Simulation summary

rVV10 predicts that a 2D form of PtSn2S6 [No. 12] (2 layers) has a cleavage energy Ecl of 0.4 J/m2.

rVV10 predicts that a 2D form of TiHf3S3Se5 [No. 6] (1 layer) has a cleavage energy Ecl of 0.4 J/m2.

rVV10 predicts that a sheet of ReTe2 [P-1] (1 layer) has a cleavage energy Ecl of 0.4 J/m2.

rVV10 predicts that a 2D form of In4Se3S [No. 6] (1 layer) has a cleavage energy Ecl of 0.3 J/m2.